Calculated properties

Formula & Symmetry & Method & Remark & Result & experiment \\
\hline
HgSe & P3₂21, #154 & GGA-PBEsol & - & computed E_g 0.5 eV & HgSe (F-43m): band gap = 0.0 eV (zero-gap material) \\
AlAgTe₂ & Amm2, #38 & OFR2 & doubtful: it includes the strain energy of another functional's geometry & configurational energy (I4̄2d ordering taken as zero) 104.4 meV per atom & - \\